At the r2SCAN level, Sb substituting for C in trigonal silver fulminate (AgNCO) [R-3] (1 in 6) shows a lattice constant c of 5.715 Å and a mean distance from the doped site to its nearest neighbour of 2.031 Å.
According to PBEsol, a tungsten-for-tin substitution (W_Sn) in Sn₂TiO₄ [P4₂/mbc] (on 1 of 8 sublattice sites) has a lattice constant c of 5.972 Å, a mean distance from the doped site to its 3 nearest neighbours of 1.836 Å and a change in volume per atom of -2.638 %.
According to r2SCAN, Hg substituting for Al (6-fold site) in Ba3Mg2Al7 [R-3m] (1 in 28) (remark: doubtful) has a lattice constant c of 28.56 Å.
According to r2SCAN, a platinum-for-tin substitution (Pt_Sn) in stannite Cu₂HgSnSe₄ [I4̄2m] (on 1 of 4 sublattice sites) (remark: doubtful: two programs disagree under PBEsol) has a lattice constant c of 11.35 Å.
According to r²SCAN+rVV10, Ca₂MoO₅ [I4mm] (remark: doubtful: two programs disagree under rev-vdW-DF2) has a lattice constant c of 7.578 Å.
According to rVV10, a mercury-for-antimony substitution (Hg_Sb) (next to 3 Se and 3 Te) in Sb₂Se₂Te [R3m] (on 1 of 14 sublattice sites) (remark: doubtful) has a lattice constant c of 29.29 Å.
According to r2SCAN, a hafnium-for-antimony substitution (Hf_Sb) (6-fold site) in Sb₄Te₃ [R3̄m] (on 1 of 16 sublattice sites) (remark: doubtful) has a lattice constant c of 43.78 Å.
At the PBEsol level, Zr2ZnGa [Fmmm] shows a lattice constant c of 7.777 Å, a density of 7.346 g/cm³, a mean distance to the nearest neighbour of 2.898 Å and a mean distance from Ga to its 12 nearest neighbours of 2.944 Å.
At the r²SCAN+rVV10 level, FeSnPb₂O₆ [R3] (remark: doubtful) shows a lattice constant c of 19.02 Å.
At the HSE06 level, a sulfur-for-oxygen substitution (S_O) (next to 2 Bi) in Bi₆MoO₁₂ [R3̄] (x_S = 8.33%) shows a lattice constant c of 9.357 Å, a mean distance from the doped site to its 2 nearest neighbours of 2.695 Å and a change in volume per atom of 10.29 %.
According to r2SCAN, a manganese-for-vanadium substitution (Mn_V) (site 1 of 3) in Ti₅V₃Al₂N₆ [P3m1] (x_Mn = 11.1%) (remark: doubtful: the cells may be in different spin or electronic states, so their differences needn't come from the stated change) has a lattice constant c of 23.05 Å, a mean distance from the doped site to its 6 nearest neighbours of 2.124 Å and a change in volume per atom of 0.613 %.
At the r2SCAN level, a tantalum-for-bismuth substitution (Ta_Bi) in R-phase bismuth iron oxide (on 1 of 8 sublattice sites) (remark: doubtful) shows a lattice constant c of 13.95 Å.
According to r2SCAN, a barium-for-lanthanum substitution (Ba_La) in LaPdP [P6₃/mmc] (on 1 of 8 sublattice sites) (remark: doubtful: the k-mesh, or the interpolation on it, may be too coarse) has a lattice constant c of 8.126 Å.
At the HSE06 level, BaO [P42/mnm] shows a lattice constant c of 4.335 Å, a density of 4.701 g/cm³, a mean distance to the nearest neighbour of 2.560 Å and a mean distance from Ba to its 4 nearest neighbours of 2.566 Å. In experiments on BaO (halite, Fm-3m), the density is 6.09 g/cm³ (calculated from molar volume).
At the r2SCAN level, a germanium-for-tellurium substitution (Ge_Te) in silver aluminum ditelluride [I4̄2d] (on 1 of 16 sublattice sites) shows a lattice constant c of 12.02 Å, a mean distance from the doped site to its 4 nearest neighbours of 2.506 Å and a change in volume per atom of -1.860 %.
At the r2SCAN level, P substituting for O (next to 1 W) in Bi6WO12 [R-3] (1 in 24) shows a lattice constant c of 9.475 Å and a change in volume per atom of 4.118 %.